[r²SCAN+rVV10//rev-vdW-DF2] reaction Al(C2H5)3* + RuCl2(CO)3* → Al(C2H5)3Cl* + RuCl(CO)3* on the Al-terminated RuAl(100) surface (remark: this method puts whole depositions too far uphill; a pose with a barely broken bond is lower): surface reaction energy ΔE, each adsorbate in its own cell = -0.30 eV
[DFT (LDA)] yttrium-doped ZrO2 in the polar Pca2_1 phase, Y on 6.25% of cation sites with compensating V_O on 1.56% of O sites, fully relaxed, one Zr30Y2O63 SQS, uniform shift-across (SA) switching path through Pbcm, O passing through the cation planes (remark: not checked against measurements): ΔEsw (switching barrier) = 134.1 meV per formula unit, energy of the polarization-reversed state with respect to the starting state, for a fixed dopant arrangement = 2.2 meV per formula unit, Psp (half the switching charge along c) = 66.8 μC cm⁻²
[DFT (r2SCAN)] N on O's site in amorphous Ga-Zn oxide (Ga:Zn = 1:5), at an O site originally bonded to Zn at 1.82 Å, Zn at 2.05 Å, Zn at 2.12 Å, Zn at 2.18 Å, Fermi level at the conduction band minimum, against ½N2 and ½O2 (remark: a learned potential made the glass; not checked against measurements, and a related check on crystals missed; a single hole may be bound too weakly; one site in one model): energy required to form the defect in charge state 0 = 4.33 eV
[ωB97X-D3(BJ)] the reactant complex of the gas-phase abstraction Si(CH3)3(N(CH3)2) + OH → Si(CH3)3(N(CH2)(CH3)) + H2O, doublet: r(C–H) of the scissile bond = 1.10 Å, C-H MBO (bond broken on reaction) = 0.95, d(O–H) for the bond formed by the reaction = 2.82 Å, Mayer bond order for the oxygen–hydrogen bond established in the course of the reaction = 0.00
[LAK on r²SCAN geometries] a-InGaZnO (In:Ga:Zn = 2:1:2), O atom (neighbours Ga at 1.88 Å (which has 3 O), Ga at 1.88 Å (5 O), Zn at 2.32 Å (5 O), In at 2.51 Å (5 O); 3.17 Å from the defect) at an O vacancy (charge +1; the missing O was bonded to 1 In and 2 Ga; nearest metals Ga at 1.6 Å, Ga at 2.0 Å, In at 2.5 Å, Zn at 3.4 Å and Zn at 3.5 Å) (remark: not checked against measurements; a learned potential made the glass; the structure isn't a minimum in HSE06; it may ionize in a larger cell; this form is never the stable one in HSE06): isotropic component of the ¹⁷O hyperfine tensor = -36.1 MHz, smallest-magnitude principal component of the oxygen-17 hyperfine interaction = -25.8 MHz, principal ¹⁷O hyperfine coupling constant of intermediate magnitude = -26.0 MHz, principal ¹⁷O hyperfine coupling constant of largest magnitude = -56.5 MHz
[LAK ΔSCF on r²SCAN geometries] InGaZnO4 in the amorphous phase, O atom (neighbours Zn at 2.02 Å (which has 5 O), In at 2.22 Å (6 O), In at 2.24 Å (6 O), In at 2.32 Å (6 O); 2.56 Å from the defect) at interstitial H (charge -1; as H on metal; nearest metals Ga at 1.6 Å, In at 2.5 Å, In at 2.8 Å, In at 3.1 Å and Ga at 3.2 Å) (remark: not checked against measurements; a learned potential made the glass; usually not the lowest form at this charge; without the cell's charged background, about 0.2 eV higher per unit of positive charge): ΔBE(O 1s) relative to the O mean in the defect-free film = -0.69 eV
[ωB97M(2)//PBE0-D3(BJ)] gas-phase reaction AsCl2(NHMe) → AsCl2 + NHMe (remark: not checked against measurements): bond dissociation enthalpy at 298 K = 281.1 kJ/mol
[CCSD(T)//ωB97X-D3(BJ)] electron attachment to an isolated BH(NH2)2 molecule with dissociation into neutral BH(NH2) and the NH2⁻ anion (remark: not checked against measurements): thermochemical threshold Eth(0 K) = 4.75 eV
[optB88-vdW//rev-vdW-DF2] CH3C/Al3Sc(111), Al/Sc-terminated surface, 1.16 nm² surface supercell (remark: not checked against measurements; the surface itself rearranges; at best metastable in rev-vdW-DF2): mean energy of formation per adsorbate from CH4(g) and H2(g) at 10.3 per nm² = 2.24 eV
[DFT (LDA)] scandium-doped Hf0.5Zr0.5O2 in the polar Pca2_1 phase, Sc on 6.25% of cation sites with compensating V_O on 1.56% of O sites, (001) film, 0% biaxial strain, Hf15Zr15Sc2O63 SQS cell, single domain, axis 1 = long axis, axis 3 ∥ P (fluorite reference) (remark: not checked against measurements): elastic tensor component C11 = 400 GPa, elastic tensor component C22 = 397 GPa, elastic tensor component C33 = 390 GPa, elastic tensor component C23 = 137 GPa, elastic tensor component C13 = 132 GPa, elastic tensor component C12 = 166 GPa
[rev-vdW-DF2//r²SCAN+rVV10] β-phase ZrF4(100), reaction Zr* + F* + CH4(g) → Zr(CH3)* + HF(g) at a top Zr atom (originally bonded to 6 F), surface unit cell of 1.54 nm² (remark: not checked against measurements): reaction energy of the ligand uptake step = 2.39 eV
[harmonic transition-state theory on rev-vdW-DF2] CHC(C)C(CH3)CO* → CCC(CH3)CO* + CH* on Ru(10-15) (remark: this method missed its lab check on barriers): log10(k1/s⁻¹), forward step, T = 200 °C = 0.1, log10(k1/s⁻¹), forward step, T = 300 °C = 2.3, log10(k1/s⁻¹), forward step, T = 400 °C = 3.8, 300 °C reverse rate constant per site at unit coverages, log10(k/s⁻¹) = -1.4
[RPBE] (30-34)[1-210] symmetric tilt grain boundary in hcp Ti (remark: not checked against measurements): work of separation of the interface = 2.94 J/m²
[optB88-vdW//PBE0-D3(BJ)] gas-phase reaction CoH(PF3)4 → CoH(PF3)3 + PF3 (remark: the same calculation in ωB97M-V missed its lab check): reaction enthalpy at 298 K = 174.0 kJ/mol
[harmonic transition-state theory on RPBE//rev-vdW-DF2] reaction Mo(PhEt)2* + O* → Mo(cyclo[C(CHCH3)CHCHCHCHCH])(PhEt)* + OH* on Mo(111), PhEt: ethylbenzene (remark: a lower minimum lies just before the saddle): log10 of the forward rate coefficient in s⁻¹ per surface site at 200 °C, for unit coverages of the reactants = 5.9, log10 of the forward rate coefficient in s⁻¹ per surface site at 300 °C, for unit coverages of the reactants = 6.9, log10 of the forward rate coefficient in s⁻¹ per surface site at 400 °C, for unit coverages of the reactants = 7.6
[transition-state theory on rev-vdW-DF2//r²SCAN+rVV10 (no better than guessing on published processes)] TiN(100) (bare) versus OH-terminated a-Al2O3 at 7.2 per nm², initial uptake of WCl5 after the inhibitor aniline (100 Pa; a full layer wherever it stays), precursor partial pressure 10 Pa (remark: this method missed its lab check on sticking probabilities; first steps on ideal surfaces, not a film's selectivity; one patch of a glass that a learned potential made; the limits are for a further step that takes 1 s or no time; the slab has a lower form; this approach missed its lab check on selectivity; uptake on TiN(100) is rough): lower limit of the base-10 logarithm of the rate of uptake on TiN(100) relative to that on Al2O3 at 250 °C = -19.3, upper bound of the log10 uptake-rate ratio of TiN(100) to Al2O3 at 250 °C = 0.0
[r²SCAN + SOC + Boltzmann transport] hexagonal TaSi2 (remark: the same calculation in r2SCAN missed its lab check): phonon-limited electrical resistivity along a at 673 K = 99.9 μΩ·cm, ρph along the c axis at 673 K = 55.6 μΩ·cm, ρph,avg at 673 K (average over directions) = 79.0 μΩ·cm
[transition-state theory on r²SCAN+rVV10] bare TiN(100) slab, reaction [C6H4N3]* + Ru(EtCp)2 → EtCp* + [C6H4N3]Ru(EtCp)* (Ru(EtCp)2 = bis(ethylcyclopentadienyl)ruthenium) at a full inhibitor layer of benzotriazole (bound by benzotriazole → C6H4N3* + ½ H2; 5.0 per nm²), A = 1.78 nm², P = 10 Pa (remark: not checked against measurements; a surface atom is drawn up, over an unknown barrier; from a constrained structure, not a true saddle; its electronic state is in doubt; with estimated vibrations): log10 of the prefactor of the reaction from the adsorbed state in s⁻¹ at 250 °C = 13.5, log10 of the first-order rate constant for reaction of the adsorbed species, in s⁻¹, at 250 °C = -108.7
[r²SCAN on r²SCAN+rVV10 geometries] non-crystalline SiO2 carrying 4.1 Si-CH3 terminations per nm² of surface, reacted ClF3 (split into ClF (with no bond to the surface), CH3F (with CH3 from the slab, with no bond to the surface) and F (on Si)), at a coverage of 0.69/nm² (remark: one small patch, and a learned potential made the glass; other products may be lower): adsorbate-induced vacuum level shift relative to the adsorbate-free surface = 0.40 eV
[rev-vdW-DF2] BHOCH(CH2N(CH3)2)(CH3)* → BOCH(CH2N(CH3)2)(CH3)* + H* on the Ni(111) surface (remark: this method missed its lab check): activation barrier relative to the adsorbed reactant = 0.12 eV
[r²SCAN+rVV10] Re_2 cluster on Si(111):H with each top-layer Si atom bonded to one H, lowest-energy configuration found, surface reaction allowed (remark: it reacts with the surface, and a lower structure may well be missing): minimum Re–Re distance within the cluster = 2.24 Å, distance to the nearest surface H atom = 1.67 Å, net Hirshfeld spin moment of the cluster = 1.2 μ_B, cluster–support adhesion energy, E_adh (gas-phase cluster fixed in the adsorbed geometry as reference, positive for binding) = 6.60 eV
[scalar-relativistic LDA] an isolated pair of neutral Cl and Hf atoms, lowest electronic state found, relative to the separate atoms (remark: not checked against measurements; lacks spin-orbit coupling, which matters here): two-body interaction energy at 1 Å separation = 125.7 eV, two-body interaction energy at 1.1 Å separation = 80.51 eV, two-body interaction energy at 1.2 Å separation = 51.97 eV, two-body interaction energy at 1.3 Å separation = 32.17 eV, two-body interaction energy at 1.4 Å separation = 19.07 eV, two-body interaction energy at 1.5 Å separation = 10.23 eV
[transition-state theory on rev-vdW-DF2//r²SCAN+rVV10] bare Si0.5Ge0.5(100), with buckled dimers (p(2×2)), reaction B2H6 → B2H5* + H*, 1.22 nm² cell, gas at 10 Pa (remark: this method missed its lab check on sticking probabilities; a lower path may exist; one random arrangement of the alloy; other bonds change too): activation energy of the reaction from the adsorbed state, from the local Arrhenius slope at 250 °C = 0.16 eV, log10 of the first-order rate constant for reaction of the adsorbed species, in s⁻¹, at 250 °C = 10.1, log10 of the rate constant of the reverse reaction in s⁻¹ at 250 °C = 3.1, log10(r_fwd / s⁻¹) per site at 250 °C, reverse reaction neglected = 2.0
[DFT-PBEsol] zinc grain boundary diffusion in fcc aluminum at the Σ9 (221)[1-10] symmetric tilt GB (remark: the same calculation in r2SCAN missed its lab check): Zn_Al–V_Al pair migration barrier along [1-10] = 0.41 eV, Zn_Al–V_Al pair migration barrier along [11-4] = 0.55 eV, migration activation energy Em of interstitial(cy) Zn parallel to [1-10] = 0.39 eV, migration activation energy Em of interstitial(cy) Zn parallel to [11-4] = 0.82 eV
[ωB97X-D3(BJ)] gaseous NHBr2⁺, doublet, cation of: dibromoamine: distance between the nitrogen and hydrogen atoms = 1.021 Å, distance from the nitrogen centre to a ligand bromine atom = 1.776 Å, θ(Br–N–Br) = 125 degrees, bromine–nitrogen–hydrogen angle = 118 degrees
[RPBE//PBE0-D3(BJ)] gas-phase reaction SiI(CH3)3 → C2H6 + SiICH3 (remark: not checked against measurements): reaction enthalpy at 298 K = 198.6 kJ/mol
[harmonic transition-state theory on optB88-vdW//rev-vdW-DF2] reaction HiPr-amd* → iPr-amd* + H* on Ni/Si-terminated NiSi(111), HiPr-amd: N,N'-diisopropylacetamidine, iPr-amd: N,N'-diisopropylacetamidinate (remark: the same calculation in rev-vdW-DF2 missed its lab check on barriers): log10(k1/s⁻¹), forward step, T = 200 °C = 8.0, log10(k1/s⁻¹), forward step, T = 300 °C = 8.9, log10(k1/s⁻¹), forward step, T = 400 °C = 9.5, 300 °C reverse rate constant per site at unit coverages, log10(k/s⁻¹) = 3.5, common logarithm of the reaction probability per molecule striking the surface from the gas at 300 °C = 0.0
[RPBE//rev-vdW-DF2] the reaction Rh(EtCp)(cod)* + H* → Rh(cod)* + EtCpH* on Rh(111), EtCpH: 1-ethylcyclopentadiene, cod: 1,5-cyclooctadiene (remark: this method puts whole depositions too far uphill): surface reaction energy ΔE, each adsorbate in its own cell = -0.87 eV
[ωB97M-V/C-PCM//B3LYP-D4] aqueous cleavage of the Hf-N bond of Hf(NH2)3-NHHf(NH2)3 (a cluster model of a nitrogen-rich nitride of Hf) by acid hydrolysis with H3O⁺, with 3 extra water molecules treated explicitly, 1 mol L⁻¹ etchant, via hydrolysis (remark: this method missed its lab check; the change with temperature is unreliable; the metal has fewer neighbors than in many solids, so may react far more easily than its film; the metal may hold too few waters; ωB97M-V's barriers on metals are below measured ones; forms with a further bridge, which can be much lower, were left out): common logarithm of the transition-state theory (TST) rate per bond per second in 1 molar etchant at 80 °C = 8.0, common logarithm of the transition-state theory (TST) rate per bond per second in 1 molar etchant at 160 °C = 9.2
[hybrid DFT (HSE06)] cubic BN, yttrium-on-boron substitution (remark: not converged with the cell's size): zero-phonon transition energy for electron capture by the q = +1 defect = 5.50 eV, reorganization energy for electron capture by the q = +1 defect = 0.69 eV, average phonon energy for electron capture in charge state +1 = 93 meV, lower limit on the Huang–Rhys factor for electron capture by a center of charge +1 = 7.4, classical ΔEb for nonradiative electron capture at charge +1 = 8.35 eV, vertical emission energy for radiative electron capture by the +1 state = 4.80 eV
[DFT (r2SCAN)] a-InGaZnO (In:Ga:Zn = 5:1:6), Zn atom (bonded to 4 O; 3.45 Å from the defect) at interstitial H (charge +1; as a hydroxyl; nearest metals In at 2.6 Å, In at 2.6 Å, In at 2.7 Å, In at 2.8 Å and Zn at 3.5 Å) (remark: such values missed their lab check; a learned potential made the glass; includes a lasting rearrangement of the glass): ⁶⁷Zn quadrupole coupling C_Q (eQV_zz/h) = 16.9 MHz, EFG asymmetry parameter η = 0.45
[DFT (r2SCAN)] an O vacancy with added N near the interface of amorphous HfO2 on amorphous InGa3Zn2O8, 5.8 Å into the amorphous HfO2 from interface 1 (remark: one site in one model; one charge is only metastable; includes a wider rearrangement of the stack; the same calculation in HSE06 missed its lab check): +2/+1 CTL referenced to the VBM of amorphous InGa3Zn2O8 = 2.08 eV, +2/-1 CTL referenced to the VBM of amorphous InGa3Zn2O8 = 1.73 eV